At the r2SCAN on r2SCAN+rVV10 geometries level, an N atom (in C7H12NOZr; bonded to 2 C and Zr, and to Hf of the surface) of the adsorbed product of the step O-Zr(C5H5)(NMe2)2* + H2O → O-Zr(C5H5)(NMe2)(OH)* + HNMe2 (earlier: ZrCp(NMe2)3 binds at O-H and loses NMe2 as HNMe2) on surface-hydroxylated m-HfO₂(1̄11) (2.3 OH_t and 2.3 OH_br per nm²) (coverage = 0.76/nm2) (remark: the product may have lower forms) shows a ground-state q_Bader(N) of -1.29 e, a Bader charge of N with the core hole (hole charge included) of -1.21 e and an increase in the adsorbate's Bader electron population with the core hole (an overestimate of the charge transfer) of 0.22.
At the r2SCAN on r2SCAN+rVV10 geometries level, an N atom (in a molecule with no bond to the surface; bonded to 2 C and Si) of intact adsorbed SiMe3(NEt2) on H-covered Ru(0001) (θ = 1 ML, fcc sites) (coverage = 0.99/nm2) (remark: at best metastable, as a reacted form is lower) shows a ground-state q_Bader(N) of -1.53 e.
According to r2SCAN on r2SCAN+rVV10 geometries, a surface N atom (bonded to 2 Ta, and to P of the adsorbate; 0.9 Å above the adsorbate-free surface's top heavy atom) beside reacted PCl3 (split into P (on N and Ta) and 3 × Cl (on Ta)) on bare cubic TaN(100), distorted (coverage 0.65 per nm²) (remark: the thin slab distorts; the surface is metastable, as it has a lower form; other products may be lower) has a ground-state q_Bader(N) of -1.63 e and a Bader charge of N with the core hole (hole charge included) of -1.39 e.
At the r2SCAN on r2SCAN+rVV10 geometries level, a surface N atom (bonded to 3 Al, and to Si of the adsorbate; 0.2 Å above the adsorbate-free surface's top heavy atom; one of 2 alike) beside reacted Si2Cl6 (split into Cl4Si2 (on Al and N) and 2 × Cl (on Al)) on bare AlN(10-10) (coverage 1.08 per nm²) (remark: other products may be lower) shows a ground-state q_Bader(N) of -2.35 e and a Bader charge of N with the core hole (hole charge included) of -1.77 e.
According to r2SCAN on r2SCAN+rVV10 geometries, an N atom (bonded to 2 C, and to Al of the surface) of intact adsorbed pyridine on Al₂O₃ (amorphous, bare surface) (coverage = 0.90/nm2) (remark: one small patch, and a learned potential made the glass; a bond of the surface opens; less sure, as electrons probably drifted into a level that the hole pulls down) has a Bader charge of N with the core hole (hole charge included) of -1.28 e and an increase in the adsorbate's Bader electron population with the core hole (an overestimate of the charge transfer) of 0.21.
At the r2SCAN on r2SCAN+rVV10 geometries level, an N atom (in F2HN, which has no bond to the surface; bonded to H and 2 F; donating an H bond to N) of reacted NF3 (split into F2HN (with H from the slab, with no bond to the surface) and F (on Ti)) on NH-terminated TiN(111) (1 ML of NH on the sites of the next N layer) (coverage = 1.08/nm2) (remark: an idealized termination; other products may be lower) shows a ground-state q_Bader(N) of 0.19 e.
At the r2SCAN on r2SCAN+rVV10 geometries level, an N atom (in C6H14N; bonded to 2 C, and to 2 Mo of the surface) of the adsorbed product of the step SiH3(NiPr2) → SiH3* + NiPr2* on 0.5 ML O(3-fold hollow)/Mo(110)-(2×1) (coverage = 0.89/nm2) (remark: the product may have lower forms) shows a ground-state q_Bader(N) of -1.13 e, a Bader charge of N with the core hole (hole charge included) of -1.15 e and an increase in the adsorbate's Bader electron population with the core hole (an overestimate of the charge transfer) of 0.61.
At the r2SCAN on r2SCAN+rVV10 geometries level, an N atom (in C8H20HfN2; bonded to 2 C and Hf; one of 2 alike) of the adsorbed product of the step O-Hf(NEt2)3* + H → O-Hf(NEt2)2* + HNEt2 (earlier: Hf(NEt2)4 binds at O-H and loses NEt2 as HNEt2) on α-cristobalite SiO₂(101) surface with 4.9 single silanol groups per nm² (coverage = 0.61/nm2) (remark: the product may have lower forms) shows a ground-state q_Bader(N) of -1.29 e, a Bader charge of N with the core hole (hole charge included) of -1.20 e, an increase in the adsorbate's Bader electron population with the core hole (an overestimate of the charge transfer) of 0.14 and an initial-state N 1s CLS range over like atoms (max − min) of 0.09 eV.
At the r2SCAN on r2SCAN+rVV10 geometries level, an N atom (bonded to O of the surface) of reacted NF3 (split into NO (with O from the slab, with no bond to the surface) and 3 × F (on Cu)) on clean (111)-oriented Cu₂O surface (coverage = 0.81/nm2) (remark: another termination may be more stable; the surface is metastable, as it has a lower form; includes a rearrangement of the slab; other products may be lower) shows a ground-state q_Bader(N) of 1.12 e.
According to DFT (r2SCAN), the Ti-N pair (Ti_Hf–N_O) in HfSiO₄ (hafnium silicate) (I4₁/amd) (charge -1, atom: N with 1 Si at 1.68 Å, 1 Ti at 1.83 Å and 1 Hf at 2.25 Å, part of the defect) has a N Bader charge q (ground state) of -1.69 e.
According to DFT (r2SCAN), the Zn-B pair (Zn_Ga–B_Ga) in GaN (gallium nitride) (charge -1, atom: N with 1 B at 1.59 Å, 2 Ga at 1.96 to 1.97 Å and 1 Zn at 2.08 Å, 1.6 Å from the defect) has a N Bader charge q (ground state) of -1.76 e and a change in N Bader charge relative to the perfect crystal of -0.15 e.
According to DFT (r2SCAN), an N atom (bonded to 4 Ta at 2.03 to 2.38 Å and 1 La at 2.51 Å; bonded to the added La; in the electrode's outer plane) at La on Ta's site (0.8 Å outside the electrode's outer plane) in a stack of TaN(001)/a-Al₂O₃/TaN(001) MIM structure with 4.8 added oxygen atoms per nm² (remark: one small model of the interface; the stack has a lower, rebuilt form; includes a wider rearrangement of the stack; atoms move off their sites) has a q_Bader(N) in the ground state of -1.73 e.